Calculated properties

Q: What does rev-vdW-DF2 give for Cu5Au (C2/m, #12)?
A: The density of electronic states g(E) within roughly 0.2 eV on either side of the Fermi level is 0.295 states/eV per atom.

Task: estimate the GGA-PBEsol result for PdFeOTe (P4/nmm).
Answer: magnetic moment per atom 0.8 Bohr magnetons per atom

Task: estimate the HSE result for Sc2OSeF2 (R-3m).
Answer: cell volume per atom 13 Å³ per atom

Task: estimate the rev-vdW-DF2 result for L12 Ag3Mg (Pm-3m, #221).
Answer: heat of formation -0.2 eV atom⁻¹

Task: estimate the GGA-PBEsol result for SrCdS2O8 (R-3, #148).
Answer: static relative permittivity 10

Task: estimate the r²SCAN result for ordered CdPbP1.5Sb0.5 (C2, #5) (cell parameters taken from Cd2Sn2P3Sb).
Answer: calculated bandgap 0.0 eV

Q: What does PET-MAD-S 1.6 (machine-learned potential) give for Mo4AlSiN2 (P-6m2) (remark: doubtful: the cell is unstable against strain in DFT)?
A: The Voigt–Reuss–Hill shear modulus is 127.7 GPa, the VRH-averaged elastic modulus E is 319.2 GPa, the elastic tensor component C11 is 358.8 GPa, the elastic tensor component C12 is 149.2 GPa, the elastic tensor component C13 is 98.67 GPa and the elastic tensor component C33 is 509.7 GPa.

Q: What does r²SCAN+D3(BJ) give for fluorite CeO2?
A: The static relative permittivity is 28.
Experimentally, it has a static permittivity of 21.2.

Task: estimate the rVV10 result for AuNO2F6 (P2/m, #10).
Answer: cell volume per atom 13 Å³ per atom

Task: estimate the HSE result for CdLu3N (Pm-3m, #221).
Answer: calculated bandgap 0.0 eV

Task: estimate the GGA-PBEsol result for Sr2PtO4 (Cmmm) (remark: without LO-TO splitting).
Answer: highest-frequency Γ mode without LO–TO splitting 526 cm-1

Q: What does r²SCAN give for MgSnN2 (I-42d, #122)?
A: The cell volume per atom is 14 Å³ per atom.

Task: estimate the SCAN result for Y3IrNi2Al3 (P-62m) (on the lattice of Y3IrPd2Al3).
Answer: density of electronic states g(E) within roughly 0.2 eV on either side of the Fermi level 0.760 states/eV per atom

Task: estimate the PET-OMAD-S (machine-learned potential) result for Ag2ZnPbS2Te2 (Fmm2, #42).
Answer: lowest zone-centre optic mode frequency (negative when imaginary) 36.78 cm-1

Task: estimate the r²SCAN result for Na5InO4 (C2/m, #12).
Answer: mean Na–neighbor distance (4 nearest neighbors) 2.318 angstrom

Q: What does r²SCAN give for AgHg2GaTe4 (I-42m, #121) (remark: without LO-TO splitting)?
A: The highest-frequency Γ mode without LO–TO splitting is 192 cm-1.

Task: estimate the GGA-PBEsol result for SrCdOSe (P63mc) (remark: without LO-TO splitting).
Answer: highest-frequency Γ mode without LO–TO splitting 517 cm-1

Task: estimate the PET-OMat-S (machine-learned potential) result for PbSn4Te5 (R-3m, #166).
Answer: cell volume per atom 33 Å³ per atom

Q: What does MACE-MPA-0+D3(BJ) (machine-learned potential) give for CdZn4S2Te3 (R3m) (-1.6% biaxial strain in the (10-10) plane)?
A: The cell volume per atom is 26 Å³ per atom.

Task: estimate the r²SCAN result for CsCoS2 (Immm, #71).
Answer: heat of formation -0.9 eV atom⁻¹

Q: What does LDA give for Ti3C (Immm) (remark: doubtful: it includes the strain energy of another functional's geometry)?
A: The heat of formation is -0.4 eV atom⁻¹.

Task: estimate the LDA result for Nb5Cr (Cmmm, #65) (remark: doubtful: it includes the strain energy of another functional's geometry).
Answer: heat of formation 0.1 eV atom⁻¹

Q: What does HSE give for Sc4CB (P2/m, #10)?
A: The density of electronic states g(E) within roughly 0.2 eV on either side of the Fermi level is 0.628 states/eV per atom.

Q: What does M06-HF give for AgBS2 (I-42d, #122) (-3% equibiaxial strain in (001))?
A: The calculated bandgap is 8.0 eV.